According to r2SCAN+rVV10 on r2SCAN geometries, one impact of a neutral 35 eV Ar atom on initially bare Si(100), with buckled dimers (p(2×2)), after adding 10.2 Cl per nm² (incident along the normal, aimed at a point 0.1 Å from the middle of the widest gap between the top atoms, on a line that passes 0.29 Å from Cl 1.1 Å below the top and 0.60 Å from Si 3.0 Å below the top, slab at 0 K) (remark: not checked against measurements; one trajectory, not a mean) has a net energy change of the relaxed slab plus any departed species at rest, relative to the pristine slab and the free projectile of 5.71 eV.